Computed values

Mn₃Sn (space group #221) was studied in SevenNet-0 (machine-learned potential) (remark: not the ground state), where its formation energy per atom equals 0.14 eV atom⁻¹.
Within GGA-PBEsol, PbHgSeTe (space group #156) is found to have a formation energy per atom of -0.16 eV atom⁻¹.
Within LDA, LiMgTeI (space group #160) is found to have a formation energy per atom of -1.21 eV atom⁻¹.
Within MACE-MPA-0 (machine-learned potential), PbLaNaSeTe2 (space group Cmcm) is found to have a formation energy per atom of -1.01 eV atom⁻¹.
Within r²SCAN, BaMg2SbBi (space group P3m1) is found to have a formation energy per atom of -0.88 eV atom⁻¹.
Within HSE06, Hf₆CdAg₅ (space group #35) is found to have a formation energy per atom of -0.10 eV atom⁻¹.
ordered Cs₀.₅Na₀.₅MgSb₀.₅As₀.₅ (space group #44) was studied in r²SCAN, where its formation energy per atom equals -0.72 eV atom⁻¹.
Ta₃AlB₈ (space group #191) was studied in GGA-PBEsol, where its formation energy per atom equals -0.54 eV atom⁻¹.
Within SevenNet-l3i5 (machine-learned potential), Pt₂Zn₄AlSi (space group #187) is found to have a formation energy per atom of -0.48 eV atom⁻¹.
Within PBEsol+D3(BJ), Ga₄TeS₃H₄ (space group #1) (remark: doubtful: it relaxed to a cell whose proportions differ from the given one's by over 8%) is found to have a formation energy per atom of -0.37 eV atom⁻¹.
Sr₆ZrO₈ (space group #225) was studied in LDA (remark: doubtful: it includes the strain energy of another functional's geometry), where its formation energy per atom equals -3.29 eV atom⁻¹.
Ca₂MoO₅ (space group #5) was studied in HSE06, where its formation energy per atom equals -2.61 eV atom⁻¹.
CsTlIn2Cl4 (space group P2/m) was studied in LDA (remark: doubtful: it includes the strain energy of another functional's geometry), where its formation energy per atom equals -1.17 eV atom⁻¹.
Within HSE06, Mg2CdHgSSe3 (space group Amm2) is found to have a formation energy per atom of -0.98 eV atom⁻¹.
Hf2ZrTiN4 (space group Pmm2) was studied in mBEEF (remark: doubtful: it includes the strain energy of another functional's geometry), where its formation energy per atom equals -1.81 eV atom⁻¹.
Cd₂PbZnSTe₃ (space group #38) was studied in LDA, where its formation energy per atom equals -0.29 eV atom⁻¹.